DFT (r2SCAN) run on Zr3GeO8 [Immm], -2% uniaxial strain along [010] finished: calculated Eg = 2.62 eV
hybrid DFT (HSE06) run on Pb3ZrTi2O9 [Pmm2], +1% biaxial strain in the (001) plane finished: calculated Eg = 3.37 eV
HSEsol run on ordered Mg0.4Cd0.2Zn0.4Se [Imm2] finished: calculated Eg = 2.32 eV
DFT-PBE run on ordered InSe0.25S0.75 [Pm], [001]–[010] shear strain: +2.4% (remark: doubtful: it relaxed to a cell whose proportions differ from the given one's by over 8%) finished: calculated Eg = 1.51 eV
rSCAN run on NiCo4Si10 [I4/m] finished: calculated Eg = 0.00 eV
mBJ run on ordered Sn0.25Ge0.5Si0.25O2 [Imm2] finished: calculated Eg = 3.64 eV
WC run on CSi7 [Pmm2], at 2 GPa finished: calculated Eg = 0.00 eV
r²SCAN+rVV10 run on ZrSi4CGe4 [Imm2] finished: calculated Eg = 0.00 eV